According to DFT-r2SCAN, the V_Mg[0] defect (site 1 of 2) in Mg2CdZn3O6 (space group No. 6) (24-atom host supercell, chemical potentials taken from the elemental phases) has a formation energy of 8.7 eV.

According to DFT (LDA), the Cu_i[0] defect in AuSnSb (space group No. 216) (24-atom host supercell, chemical potentials taken from the elemental phases) (remark: doubtful: it includes the strain energy of another functional's geometry) has a formation energy of 0.7 eV.

According to r2SCAN+SOC, the Os_i[0] defect in PbOsO3 (space group No. 141) (40-atom host supercell, chemical potentials taken from the elemental phases) (remark: doubtful: it includes the strain energy of another functional's geometry) has a formation energy of 4.1 eV.

At the MS-PBEl level, a neutral Sr vacancy in LiSrP (space group P4/nmm) (24-atom cell, from the pure elements) shows a formation energy of 3.8 eV.

According to DFT-r2SCAN, the Al_Ga[0] defect (site 4 of 4) in Ga2Al2N3As (space group No. 8) (32-atom host supercell, chemical potentials taken from the elemental phases) has a formation energy of -1.2 eV.

According to PET-OMAD-S (machine-learned potential), a neutral B vacancy in SrRh2B2N (space group I4/mmm) (30-atom cell, from the pure elements) has a formation energy of 4.1 eV.

According to DFT-PBEsol, the V_Zn[0] defect in TiCoNiZn (space group No. 216) (32-atom host supercell, chemical potentials taken from the elemental phases) has a formation energy of 2.5 eV.

According to DFT-r2SCAN, the V_Ag[0] defect in Ni4AgIn (space group No. 216) (24-atom host supercell, chemical potentials taken from the elemental phases) (remark: not the ground state; doubtful) has a formation energy of 1.0 eV.